First-principles data

[r²SCAN] CrAlF6(11-20) slab (R-3, #148), d_slab = 7.4 Å: largest spin moment on one atom = 2.541 μB
[r²SCAN] Ba2CoB2O6(1 0 0) slab (C2/m, #12), d_slab = 8.3 Å (remark: not the ground state): largest spin moment on one atom = 2.620 μB
[HSEsol] CeRuAsO (P4/nmm): largest spin moment on one atom = 0.884 μB
[r²SCAN] FeCo2Pt5Ni2 (P4/mmm, #123), copper-on-cobalt substitution (CuCo), dopant: Cu, 25%: largest spin moment on one atom = 3.296 μB
[SCAN+rVV10] NiBi2F8, nanosheet: largest spin moment on one atom = 1.778 μB
[DFT-LDA] kieserite-type H2MnSeO5 (remark: not the ground state): largest spin moment on one atom = 4.769 μB
[GGA-PBEsol] Zn17BS18 (R3m, #160) (remark: doubtful: the moment doesn't fit the electron count, so bands are partly filled on this k-mesh): largest spin moment on one atom = 0.073 μB
[HSE12] AmOCl (P4/nmm): largest spin moment on one atom = 5.393 μB